{"compound": "MgIn₂(010)", "space_group": "No. 12", "system": "8.7 Å film", "method": "GGA-PBEsol", "mean nearest-neighbour distance [angstrom]": 3.170, "vertical distance between the film's topmost and bottommost nuclei [angstrom]": 6.572, "minimum atomic pair distance r_min [angstrom]": 3.147}
{"compound": "AgCuAl₂", "space_group": "No. 99", "method": "PET-OMat-S (machine-learned potential)", "average volume per atom [Å³/atom]": 15.3}
{"compound": "MnFeTe₂(101̄0)", "space_group": "No. 164", "system": "14.4 Å film", "method": "GGA-PBE", "magnetization M [μB per atom]": 1.28}
{"compound": "germanium nitride", "system": "slab model of the (0001) surface, about 8 Å thick, with As for the outermost N", "method": "RPBE", "electron affinity (EA) [eV]": 4.32}
{"compound": "ordered Mg₀.₅Zn₀.₅Bi₂O₆", "space_group": "No. 6", "method": "GGA-PBEsol", "E_form [eV atom⁻¹]": -1.03}
{"compound": "Al₂CTe", "space_group": "No. 160", "method": "GGA-PBEsol", "lattice parameter along the a axis [angstrom]": 3.625, "unit-cell edge length c [angstrom]": 20.01, "mass density [g/cm^3]": 4.235, "mean nearest-neighbour distance [angstrom]": 2.143, "minimum atomic pair distance r_min [angstrom]": 1.935}
{"compound": "ordered Ge₀.₅Si₀.₅O₂(010)", "space_group": "No. 65", "system": "9.2 Å film", "method": "GGA-PBEsol", "electron affinity (EA) [eV]": 5.53}
{"compound": "TiSSe", "space_group": "No. 156", "system": "2D sheet, 3 layers", "method": "r2SCAN+D3(BJ)", "cleaving energy [J m⁻²]": 0.44}
{"compound": "zirconium carbosulfide MAX phase", "space_group": "No. 194", "system": "Cl on the C site, 1 in 8", "method": "r²SCAN", "electronic density of states near the Fermi level (within about 0.4 eV) [states/eV per atom]": 0.353}
{"compound": "L12 Ni3Fe", "space_group": "Pm-3m", "system": "(111) surface, 8.2 Å film", "method": "WC", "magnetization M [μB per atom]": 1.22}
{"compound": "HfZr₂SiO₈", "space_group": "No. 82", "system": "neutral O monovacancy (3-fold site), 24-atom cell, from the pure elements", "method": "rSCAN", "remark": "doubtful: it includes the strain energy of another functional's geometry", "ΔE_f [eV]": 6.74}
{"compound": "TaV4Mo", "space_group": "F-43m", "system": "neutral Mo-on-Ta antisite, 24-atom cell", "method": "r²SCAN", "electronic density of states near the Fermi level (within about 0.4 eV) [states/eV per atom]": 0.560}